Formula; Space group; Case; Method; Remark; Result
Mo4STe7; P3m1; -; MS2; doubtful: it includes the strain energy of another functional's geometry; formation energy from the elements -0.4 eV atom⁻¹
TaWS3Se; -; sheet; PBE; -; density of electronic states g(E) within roughly 0.2 eV on either side of the Fermi level 0.487 states/eV per atom
WNbTa4CN5; Pm; uniaxial strain ∥ [010]: +1.5%; BLYP; -; calculated energy gap 0.0 eV
MgPbSe2; P-6m2; -; LDA; -; formation energy from the elements -0.5 eV atom⁻¹
CdZn5O6; R3; -; SevenNet-0 (machine-learned potential); -; formation energy from the elements -1.4 eV atom⁻¹
KRbO8Br2; R3m; -; PBEsol+D3(BJ); -; calculated energy gap 2.9 eV
Al3Sc2GaN6; Amm2; -; PET-OMAD-S+D3(BJ) (machine-learned potential); without LO-TO splitting; ω_max(Γ) 707 cm^-1
ZnCdSSe; P3m1; (0001) plane strained biaxially by +2.4%; PBE; -; "unit-cell parameter a 4.219 Å; c-axis lattice parameter 6.647 Å; mass per unit volume 4.681 g/cm^3; mean nearest-neighbour (NN) spacing 2.462 Å; shortest center-to-vertex distance in the S coordination polyhedron 2.359 Å; first-shell S bond distance (max.) 2.577 Å"
AlYN2; R-3m; -; PBEsol; doubtful; static dielectric constant κ 53
MoWS2Se2; P-6m2; (0001) plane strained biaxially by -1%; PBE+D3(BJ); -; static dielectric constant κ 13
AlGaNa2O4; P-3m1; at the lattice parameters of Cu2GaAlO4; HSE06; -; calculated smallest valence-to-conduction band gap at the same k-point 3.849 eV
ZnLu2S4; Fd-3m; at the lattice parameters of Lu2CdS4; PBEsol; -; compression modulus 54 GPa